Rb₂NbF₆ [P3̄m1, trigonal], O_F defect, on 1 of 18 sublattice sites by SevenNet-0 (machine-learned potential) → substitution energy E_sub 0.14 eV